Simulation summary

Task: estimate the r2SCAN+rVV10 with HSE06 band edges result for a v$_\text{F}$ center in C$_{20}$H$_{10}$BF$_2$N$_3$S$_4$ (P$\bar{1}$, no. 2) (crystallographic site 2i, (x, y, z) = (0.4, 0.78, 0.13)) (remark: further charges may be stable).
Answer: unpaired electrons (charge +1) 0.00 and unpaired electrons (charge 0) 1